First-principles data

a bilayer of PtSSe (Se-Pt-S from the bottom) on H-MoTe2 with its upper layer shifted 1/6 of the cell's long diagonal from AbA AcB stacking (lateral sites named A, B, C from below, anions in upper case, cations in lower case, layers strained to a common in-plane lattice, AbA BaC at 1/3) was studied in r2SCAN+rVV10 (remark: not checked against measurements), where its energy relative to AbA BaC stacking equals 53.78 meV per unit cell, its perpendicular distance between facing atomic planes of neighbouring layers equals 3.750 Å and its potential step (top vacuum minus bottom vacuum) equals -809.1 mV.